Simulation summary

* (EtCp)Rh(CO)2/purge/HCOOH/purge sequence for thermal ALD of Rh on Rh(111), doses: 10 Pa for 2 s then 100 Pa for 10 s, with 5 s purges: a mean-field microkinetic model on RPBE//rev-vdW-DF2 (worse than guessing on published processes) (remark: this model missed its lab check; the model has no sink for the precursor's carbon, so any that stays limits growth; unlimited, CVD-like growth from an endless supply of gas, with solid C favoured) net growth per cycle (GPC) of Rh at 400 °C 120 atoms/nm²